{"formula": "Ba2PtCuZn6", "sg": "R-3m", "case": "(11-20) surface, 9.9 Å film", "xc": "HSE12s", "theoretical bandgap energy [eV]": 0.00}
{"formula": "TaNbSi3C5", "sg": "P3m1", "case": "neutral Ta-on-Nb antisite, 40-atom cell", "xc": "HSE06", "mean density of states in a window of roughly ±0.4 eV centred on EF [states/eV per atom]": 0.235}
{"formula": "Ag2CdGeS4", "sg": "Pmn21", "case": "Fe substituting for Ag, 1 in 8", "xc": "TM", "remark": "doubtful: it includes the strain energy of another functional's geometry", "energy of substitution [eV]": 0.40}
{"formula": "Au2Cu3In", "sg": "P-62m", "case": "(10-10) surface, 12.7 Å film", "xc": "PBEsol", "remark": "doubtful: the cells may differ in a second way, such as a distortion that only some of them made, so their differences needn't come from the stated change", "surface energy σ [J m⁻²]": 1.19}